Computed values

amorphous indium-gallium oxide (1:2 In:Ga), O atom (of those within 4 Å) whose 1s level changes most at interstitial H (charge -1) by LAK on r2SCAN geometries (remark: such values missed their lab check; a learned potential made the glass; some sites include a lasting rearrangement of the glass; most sites probably have a lower form) -> site-averaged magnitude of C_Q for ¹⁷O (32 sites) 4.10 MHz, smallest magnitude of C_Q = e²qQ/h for ¹⁷O among 32 sites 1.57 MHz, maximum absolute nuclear quadrupole coupling constant C_Q of oxygen-17 among 32 sites 5.94 MHz, ¹⁷O C_Q magnitude std. dev. (1σ, 32 sites) 1.33 MHz, ¹⁷O NQCC magnitude abs(C_Q), averaged over the 3 sites where it is bonded to 3 Ga 5.12 MHz, mean absolute nuclear quadrupole coupling constant C_Q of oxygen-17 across the 6 sites bonded to 2 indium and 1 gallium neighbours 4.66 MHz
amorphous indium-zinc oxide (1:2 In:Zn), O atom (of those within 4 Å) whose 1s level changes most at an O vacancy holding one H (charge +1) by r2SCAN (remark: such values missed their lab check; a learned potential made the glass; some sites include a lasting rearrangement of the glass) -> site-averaged magnitude of C_Q for ¹⁷O (21 sites) 3.08 MHz, smallest magnitude of C_Q = e²qQ/h for ¹⁷O among 21 sites 1.20 MHz, maximum absolute nuclear quadrupole coupling constant C_Q of oxygen-17 among 21 sites 5.63 MHz, ¹⁷O C_Q magnitude std. dev. (1σ, 21 sites) 1.43 MHz, mean absolute nuclear quadrupole coupling constant C_Q of oxygen-17 across the 4 sites bonded to 2 indium and 1 zinc neighbours 4.91 MHz, mean absolute nuclear quadrupole coupling constant C_Q of oxygen-17 across the 7 sites bonded to 2 indium and 2 zinc neighbours 2.16 MHz
amorphous phase of In-Ga-Zn-O with 5:1:3 cation stoichiometry, O atom (of those within 4 Å) whose 1s level changes most at an O vacancy (charge +2) by HSE06 on r2SCAN geometries (remark: such values missed their lab check; a learned potential made the glass; some sites aren't minima in HSE06; some sites include a lasting rearrangement of the glass) -> site-averaged magnitude of C_Q for ¹⁷O (27 sites) 3.40 MHz, smallest magnitude of C_Q = e²qQ/h for ¹⁷O among 27 sites 1.56 MHz, maximum absolute nuclear quadrupole coupling constant C_Q of oxygen-17 among 27 sites 6.32 MHz, ¹⁷O C_Q magnitude std. dev. (1σ, 27 sites) 1.48 MHz, mean absolute nuclear quadrupole coupling constant C_Q of oxygen-17 across the 6 sites bonded to 2 indium and 2 zinc neighbours 2.66 MHz, mean absolute nuclear quadrupole coupling constant C_Q of oxygen-17 across the 5 sites bonded to 3 indium and 1 zinc neighbours 2.11 MHz
In2O3 in the amorphous state, hydroxyl's O at an O vacancy holding two H (charge +2) by r2SCAN (remark: such values missed their lab check; a learned potential made the glass) -> site-averaged magnitude of C_Q for ¹⁷O (7 sites) 5.35 MHz, smallest magnitude of C_Q = e²qQ/h for ¹⁷O among 7 sites 4.62 MHz, maximum absolute nuclear quadrupole coupling constant C_Q of oxygen-17 among 7 sites 5.93 MHz, ¹⁷O C_Q magnitude std. dev. (1σ, 7 sites) 0.44 MHz